Calculated properties

bilayer with SnS$_{2}$ below and PtSSe above, AbC CaB stacking, PtSSe layered Se-Pt-S from the bottom, sites lettered from the bottom, anions in capitals, strained to a common lattice by r²SCAN+rVV10 (remark: not checked against measurements) -> total energy relative to the AbC AbC-stacked bilayer 73.59 meV per unit cell, vertical distance between the nearest atomic planes of adjacent layers 3.813 angstrom, electrostatic potential offset between vacuum plateaus (top minus bottom) -778.9 mV
parallel bilayer of CdI2-type ZnBr2 on ZrSe2 midway between AbC AbC and AbC BcA stacking, sites lettered from the bottom, anions in capitals, strained to a common lattice by optB86b-vdW (remark: not checked against measurements; sensitive to the choice of valence shells) -> total energy relative to the AbC AbC-stacked bilayer 19.41 meV per unit cell, vertical distance between the nearest atomic planes of adjacent layers 3.259 angstrom
ZrSSe on ZrS$_{2}$ with the Se plane at the interface (Se-Zr-S upward), AbC BcA stacking, sites lettered from the bottom, anions in capitals, strained to a common lattice by r²SCAN+rVV10 (remark: not checked against measurements) -> total energy relative to the AbC AbC-stacked bilayer 23.33 meV per unit cell, vertical distance between the nearest atomic planes of adjacent layers 3.193 angstrom, electrostatic potential offset between vacuum plateaus (top minus bottom) 79.7 mV, rigid-layer shear (C) mode frequency 12.2 1/cm, rigid-layer compressional mode frequency 35.1 1/cm, transferred electron density Δn (bottom layer → top layer) -0.83 ×10¹² cm⁻²